First-principles data

* B2 O4 Pb1 in Ama2: r2SCAN meta-GGA volume per atom 10 Å3/atom
* Mo1 O8 Sr5 in Pnnm: r2SCAN meta-GGA bulk modulus 98 GPa